Task: estimate the RPBE + Boltzmann transport with electron-phonon scattering result for BaAg2 (P6/mmm, no. 191) (remark: the same calculation in r2SCAN missed its lab check).
Answer: ρph along the a axis at 295 K 12.7 micro-ohm cm, c-axis phonon-limited resistivity at 295 K 23.0 micro-ohm cm, phonon-limited ρ (295 K, from direction-averaged σ) 15.0 micro-ohm cm and λ_mfp at 295 K, from ρλ/ρe-ph 15.5 nm

Q: What does PBEsol + Boltzmann transport with electron-phonon scattering give for Cu3Au-type TaIr3 (remark: the same calculation in r2SCAN missed its lab check)?
A: The phonon-limited electrical resistivity at 295 K is 7.87 micro-ohm cm and the λ_mfp at 295 K, from ρλ/ρe-ph is 16.4 nm.